{"compound": "orthorhombic Sb2Se3", "space_group": "Pnma", "system": "N on Se's site, on the 4c site with 3 Sb neighbours at a mean 2.87 Å", "method": "hybrid DFT (HSE06)", "N–Se nearest-neighbour bond length for charge +4 [Å]": 1.72, "magnitude of the N displacement from its lattice site for defect charge +4 [Å]": 1.92, "N–Se nearest-neighbour bond length for charge +2 [Å]": 1.82, "magnitude of the N displacement from its lattice site for defect charge +2 [Å]": 0.54, "N–Sb nearest-neighbour bond length for charge +1 [Å]": 2.05, "magnitude of the N displacement from its lattice site for defect charge +1 [Å]": 1.03}